Calculated properties

RPBE on r2SCAN+rVV10 geometries predicts that the Ir(111)/w-Al0.67Sc0.33N(0001)/Ir(111) capacitor in short circuit (8 cation planes thick, ordered alloy with zigzag chains of the rarer cation, fcc Ir strained to fit the film, abrupt single-domain model, polarized from bottom to top, with one N moved from the film's outermost layer into the electrode at the bottom interface, one per 55 Å², neutral cell) (remark: not checked against measurements) has an energy to remove that N from the film and insert it into the electrode of 2.95 eV.